tantalum nitride (TaN) in P$\bar{6}$m2, hexagonal, isolated [10$\bar{1}$0] wire in vacuum, 0.57 nm in diameter,, 12 atoms per repeat, as Ta6N6, in a competing nonmagnetic state
functional: r2SCAN
remark: not relaxed again in its lowest spin state; the magnetic state may be spurious
energy per 12-atom cell relative to the spin state with moments of up to 0.09 μB summing to 0.01 μB: 0.011 eV